Calculated properties

Task: estimate the harmonic transition-state theory on r²SCAN+rVV10//rev-vdW-DF2 result for the reaction hfac* + H2O* → Hhfac* + OH* on Ir(111) (Hhfac: hexafluoroacetylacetone (enol), hfac: hexafluoroacetylacetonate) (remark: the same calculation in rev-vdW-DF2 missed its lab check on barriers; a lower minimum lies just before the saddle).
Answer: log10 of the forward rate constant in s⁻¹ at 200 °C, per site at unit coverages 9.1, log10 of the forward rate constant in s⁻¹ at 300 °C, per site at unit coverages 9.6 and log10 of the forward rate constant in s⁻¹ at 400 °C, per site at unit coverages 9.9

Task: estimate the rev-vdW-DF2//r²SCAN+rVV10 result for the reaction La(PMe3)2* + 3 Cl* → La vacancy + LaCl3(PMe3)2(g) at a top La atom (originally bonded to 8 Cl) on LaCl3(10-10) facet (lateral cell area of 1.96 nm²) (remark: not checked against measurements; a state may be metastable).
Answer: E_des of the etch product 3.44 eV